DFT-PBEsol run on Al1 O6 Sc1 Y2(112̄0) surface in P6̄m2, 5.3 Å thin film finished: EA = 1.91 eV